DFT results

Si2H6* → SiH3SiH2* + H* on acac-precovered Ru(0001) (1.9 acac/nm²), 1.59 nm² cell, acac: acetylacetonate
functional: harmonic transition-state theory on optB88-vdW//rev-vdW-DF2
remark: the same calculation in rev-vdW-DF2 missed its lab check on clean surfaces' barriers
log₁₀ of the reaction probability per gas-surface collision at 300 °C, without blocking by the layer: 0.0

reaction Cu(acac)2* → Cu(CH3C(O)CHC(CH2)O)(acac)* + H* on Al-terminated θ-CuAl2(001) precovered with 1.1 acac per nm², 1.83 nm² cell, acac: acetylacetonate
functional: harmonic transition-state theory on RPBE//rev-vdW-DF2
remark: may be too fast, as any rise to the separated fragments isn't counted
log₁₀ of the reaction probability per gas-surface collision at 300 °C, without blocking by the layer: -0.3

reaction Rh(acac)(cod)* → Rh(CH3C(O)CHC(CH2)O)(cod)* + H* on Rh(111) precovered with 3.8 NH per nm², 1.57 nm² cell, acac: acetylacetonate, cod: 1,5-cyclooctadiene
functional: harmonic transition-state theory on RPBE//rev-vdW-DF2
remark: the barrier may be too high, as the path starts above the reactants' lowest state; any barrier to entering the layer is left out; may be too fast, as any rise to the separated fragments isn't counted
log₁₀ of the reaction probability per gas-surface collision at 300 °C, without blocking by the layer: -26.1

reaction cyclo[C(CCH)CHCHCHCHCH]* → cyclo[C(CCH)CCHCHCHCH]* + H* on Mo(110) precovered with 10.7 O per nm², slab area 1.12 × 10⁻¹⁴ cm² per cell
functional: harmonic transition-state theory on r²SCAN+rVV10//rev-vdW-DF2
remark: the same calculation in rev-vdW-DF2 missed its lab check on clean surfaces' barriers; the layer has a lower arrangement that the search missed; the layer rearranges into a higher form than its reference, and a lower one may exist; any barrier to entering the layer is left out
log₁₀ of the reaction probability per gas-surface collision at 300 °C, without blocking by the layer: 0.0

CH3CH(CH3)OH* → CH3CH(CH2)OH* + H* on Ir(111) precovered with 11.6 F/nm², slab area 1.03 × 10⁻¹⁴ cm² per cell
functional: harmonic transition-state theory on optB88-vdW//rev-vdW-DF2
remark: the same calculation in rev-vdW-DF2 missed its lab check on clean surfaces' barriers; any barrier to entering the layer is left out; may be too fast, as any rise to the separated fragments isn't counted
log₁₀ of the reaction probability per gas-surface collision at 300 °C, without blocking by the layer: 0.0

bromine transfer to the surface (TiBr4* → TiBr3* + Br*) on Si-terminated C54-TiSi2(111) with an initial Ti adatom density of 17.6 nm⁻², slab area 1.36 × 10⁻¹⁴ cm² per cell
functional: harmonic transition-state theory on optB88-vdW//rev-vdW-DF2
remark: the same calculation in rev-vdW-DF2 missed its lab check on clean surfaces' barriers; may be too fast, as any rise to the separated fragments isn't counted
log10 of the reactive uptake coefficient per gas-surface collision at T = 300 °C: 0.0

reaction Ni(CO)4* → Ni(CO)3* + CO* on Ni/Si-terminated NiSi(111) precovered with 2.6 H per nm², slab area 1.16 × 10⁻¹⁴ cm² per cell
functional: harmonic transition-state theory on RPBE//rev-vdW-DF2
remark: only an estimate, as no saddle converged; may be too fast, as any rise to the separated fragments isn't counted
log₁₀ of the reaction probability per gas-surface collision at 300 °C, without blocking by the layer: -10.6

reaction Ru(acac)3* → Ru(CH3C(O)CC(CH3)O)(acac)2* + H* on Al-terminated RuAl(100) precovered with 1.2 acac per nm², 1.61 nm² cell, acac: acetylacetonate
functional: harmonic transition-state theory on RPBE//rev-vdW-DF2
remark: the barrier may be too high, as the path starts above the reactants' lowest state; any barrier to entering the layer is left out; may be too fast, as any rise to the separated fragments isn't counted
log₁₀ of the reaction probability per gas-surface collision at 300 °C, without blocking by the layer: -29.4

the reaction SiH3Cl* → SiH2Cl* + H* on Si-terminated tetragonal MoSi2(112) precovered with 12.1 O per nm², 1.24 nm² cell
functional: harmonic transition-state theory on rev-vdW-DF2
remark: this method missed its lab check on clean surfaces' barriers; the layer has a lower arrangement that the search missed; the surface itself rearranges; may include a further rebuilding of the surface
log₁₀ of the reaction probability per gas-surface collision at 300 °C, without blocking by the layer: -10.6

surface reaction AlH2I_ads → AlHI_ads + H_ads on IrAl(110), Al/Ir termination
functional: harmonic transition-state theory on r²SCAN+rVV10//rev-vdW-DF2
remark: the same calculation in rev-vdW-DF2 missed its lab check on barriers
log10 of the reactive uptake coefficient per gas-surface collision at T = 300 °C: 0.0

SiI2* -> SiI* + I* on δ-Ni2Si(100) with Ni termination, in the b < a < c setting
functional: harmonic transition-state theory on optB88-vdW//rev-vdW-DF2
remark: the same calculation in rev-vdW-DF2 missed its lab check on barriers; the saddle has no imaginary mode on a rigid slab
log10 of the reactive uptake coefficient per gas-surface collision at T = 300 °C: 0.0